At the LDA level, Co3PtAl4 (R3) (remark: doubtful: it includes the strain energy of another functional's geometry) shows an energy of mixing from PtAl and CoAl in the P213 structure of 23.38 meV/atom.